{"compound": "interstitial C at the asymmetric 53° (12 -10 -2 3)/(-4 -6 10 13) grain boundary in hcp Ru", "system": "site ranked 2 of 123 by stability with a machine-learned interatomic potential (1 = most stable), 0.77 solute atoms/nm²", "method": "PBEsol", "remark": "not checked against measurements", "segregation energy from its most stable site in bulk Ru (negative if bound) [eV]": -1.54}